Computed values

formula	system	method	remark	result
CHCHCHCHCCH on Cu(111)	-	RPBE//rev-vdW-DF2	the same calculation in rev-vdW-DF2 missed its lab check	formation energy ΔEf with respect to gaseous CH4 and H2 10.76 eV
SiHI2 adsorbed on Ni/Si-terminated NiSi(111) precovered with 0.6 iPr-dad per nm²	1.54 nm² cell, iPr-dad: 1,4-diisopropyl-1,4-diazabutadiene	r²SCAN+rVV10//rev-vdW-DF2	the same calculation in rev-vdW-DF2 missed its lab check on clean surfaces	formation energy referenced to gas-phase HI, SiH4 and H2 -2.94 eV
W(C2H4)Cl5 on W(110)	-	rev-vdW-DF2	this method missed its lab check; some starts fell apart, so it may be short-lived	formation energy ΔEf with respect to solid tungsten and gaseous CH4, HCl and H2 -2.28 eV
SiH2CH3 adsorbed on Si-terminated MnP-type RhSi(011) (axes b < a < c) precovered with 4.4 PF3 per nm²	slab area 1.58 × 10⁻¹⁴ cm² per cell	RPBE//rev-vdW-DF2	the same calculation in rev-vdW-DF2 missed its lab check on clean surfaces	formation energy referenced to gas-phase CH4, SiH4 and H2 0.98 eV; ΔE_ads relative to the clean surface (positive = weaker adsorption) 1.23 eV
interstitial O2 molecule in a-InGaZnO of composition In:Ga:Zn = 3:1:1	void-adjacent site where it sits as triplet O2 in charge state 0, neither O bonded to a metal, EF at the CBM, relative to O2 gas	DD-PBE0	a learned potential made the glass; not checked against measurements, and a related check on crystals missed; without dispersion; one site in one model; includes a lasting rearrangement of the glass	defect formation energy, q = -2 -0.55 eV
an As vacancy near the interface of HfO2 on In-terminated InAs(001)	1.9 Å into the InAs from interface 1, the upper cation-terminated (001) face of InAs against HfO2, at a site bonded to 4 In, Fermi level at the VBM of InAs, against grey As	r²SCAN	one site in one model; not converged with the cell's size; not checked against measurements	formation energy (q = +1) 2.27 eV
Al(CH3CH(CH2)CH3)3I adsorbed on Al/Cu-terminated η2-CuAl(001) (axes b < c < a)	-	RPBE//rev-vdW-DF2	the same calculation in rev-vdW-DF2 missed its lab check	formation energy ΔEf with respect to solid aluminum and gaseous CH4, HI and H2 8.40 eV
Ni(CH2CHCH2)Cp adsorbed on Si-terminated NiSi2(111) precovered with 15.6 Ni per nm²	slab area 1.15 × 10⁻¹⁴ cm² per cell	r²SCAN+rVV10//rev-vdW-DF2	the same calculation in rev-vdW-DF2 missed its lab check on clean surfaces	formation energy w.r.t. Ni(CH2CHCH2)(C5H5)(g) -2.82 eV
CHOH adsorbed on Ru(0001) precovered with 2,3-dimethylbutadiene at 1.3 molecules per nm²	1.59 nm² cell, dmbd: 2,3-dimethylbutadiene	optB88-vdW//rev-vdW-DF2	the same calculation in rev-vdW-DF2 missed its lab check on clean surfaces; an adsorbed state may be short-lived	formation energy referenced to gas-phase CH4, H2O and H2 1.23 eV
aluminum substituting for gallium near the interface of amorphous Al2O3 on amorphous InGa3Zn2O8	1.1 Å into the amorphous InGa3Zn2O8 from interface 1, at a site bonded to 4 O, Fermi level at the VBM of amorphous InGa3Zn2O8, against fcc Al and α-Ga	HISS	one site in one model; includes a wider rearrangement of the stack; not converged with the cell's size; a hybrid's energy for a metal is a doubtful reference; not checked against measurements	formation energy (q = 0) -2.95 eV
OH adsorbed on the Si-terminated HfSi(210) surface (b < c < a)	-	RPBE//rev-vdW-DF2	the same calculation in rev-vdW-DF2 missed its lab check	formation energy ΔEf with respect to gaseous H2O and H2 -0.97 eV
an Al vacancy near the interface of Si3N4 on the polar faces of Al0.25Ga0.75N	1.4 Å into the Al0.25Ga0.75N from interface 2, the N face, (000-1), of Al0.25Ga0.75N against Si3N4, at a site bonded to 4 N, Fermi level at the VBM of Al0.25Ga0.75N, against fcc Al	r²SCAN	one site in one model; includes a wider rearrangement of the stack; not checked against measurements	formation energy (q = +3) 5.82 eV; formation energy (q = +2) 6.61 eV; formation energy (q = +1) 7.19 eV; formation energy (q = -1) 9.82 eV